| Crystal | System | Method | Remark | Result |
|---|---|---|---|---|
| amorphous indium gallium zinc oxide with an atomic ratio of In:Ga:Zn = 1:1:2 | O atom (bonded to 1 In, 1 Ga and 1 Zn; to 1 In, 1 Ga and 2 Zn without the defect; 3.56 Å from the defect) at an O vacancy (charge +2; the missing O was bonded to 1 Ga and 3 Zn; nearest metals Zn at 2.1 Å, Zn at 2.3 Å, Ga at 2.9 Å, Zn at 2.9 Å and Zn at 3.4 Å) | HSE06 on r2SCAN geometries | such values missed their lab check; a learned potential made the glass | ¹⁷O C_Q 6.44 MHz |
| amorphous In-Ga-Zn oxide (In:Ga:Zn = 5:1:6) | O atom (bonded to 1 In and 3 Zn; 3.16 Å from the defect) at interstitial H (charge -1; as a hydroxyl; nearest metals Zn at 2.6 Å, In at 2.7 Å, Ga at 2.8 Å, Zn at 2.8 Å and In at 2.8 Å) | LAK on r2SCAN geometries | such values missed their lab check; a learned potential made the glass; it may ionize in a larger cell; metals trap two of the electrons, and in HSE06 such forms are almost never as stable as charge +1; the sign means little, as η is near 1 | ¹⁷O C_Q 2.94 MHz |
| In-Ga-O in the amorphous phase (In:Ga at. ratio 1:2) | O atom (bonded to 1 In and 2 Ga; 3.77 Å from the defect) at interstitial H (charge +1; as a hydroxyl; nearest metals Ga at 2.3 Å, Ga at 2.7 Å, In at 2.7 Å, Ga at 2.8 Å and Ga at 2.9 Å) | r²SCAN | such values missed their lab check; a learned potential made the glass; includes a lasting rearrangement of the glass | ¹⁷O C_Q 6.05 MHz; quadrupole asymmetry parameter η 0.09 |
| amorphous indium gallium zinc oxide with an atomic ratio of In:Ga:Zn = 3:1:1 | O atom (bonded to 4 In; 2.95 Å from the defect) at an O vacancy with one H 3.4 Å away (charge -1; as H on metal; the missing O was bonded to 2 In, 1 Ga and 1 Zn; the metals nearest to the vacant site are In at 1.9 Å, In at 1.9 Å, In at 2.5 Å, Zn at 2.5 Å and Ga at 3.3 Å) | HSE06 on r2SCAN geometries | such values missed their lab check; a learned potential made the glass; metals trap two of the electrons, and in HSE06 such forms are almost never as stable as charge +1 | ¹⁷O C_Q 1.58 MHz |
| In-Ga-O in the amorphous phase (In:Ga at. ratio 1:1) | O atom (bonded to 1 In and 2 Ga at 1.79 to 2.18 Å), undefected host, quenched structure no. 5 | HSE06 on r2SCAN geometries | such values missed their lab check; a learned potential made the glass | ¹⁷O C_Q 5.32 MHz |
| Ga-Zn-O in the amorphous phase (Ga:Zn at. ratio 5:1) | O atom (bonded to 3 Ga at 1.83 to 1.95 Å) (the 2nd highest in coupling of 3 such), undefected host, quenched structure no. 4 | HSE06 on r2SCAN geometries | such values missed their lab check; a learned potential made the glass | ¹⁷O C_Q 5.40 MHz |
| amorphous indium gallium zinc oxide with an atomic ratio of In:Ga:Zn = 2:1:3 | O atom (neighbours Zn at 1.98 Å (which has 4 O), Zn at 2.00 Å (5 O), Zn at 2.08 Å (4 O), In at 2.18 Å (5 O); 2.71 Å from the defect) at an O vacancy (charge +2; the missing O was bonded to 2 In and 1 Zn; nearest metals Zn at 2.3 Å, In at 2.3 Å, In at 2.8 Å, In at 3.1 Å and In at 3.2 Å) | LAK on r2SCAN geometries | such values missed their lab check; a learned potential made the glass | ¹⁷O C_Q 1.86 MHz; quadrupole asymmetry parameter η 0.56 |
| In-Ga-O in the amorphous phase (In:Ga at. ratio 1:5) | O atom (bonded to 2 In and 1 Ga at 1.90 to 2.21 Å), undefected host, quenched structure no. 5 | r²SCAN | such values missed their lab check; a learned potential made the glass; the sign means little, as η is near 1 | ¹⁷O C_Q 5.30 MHz; quadrupole asymmetry parameter η 0.95 |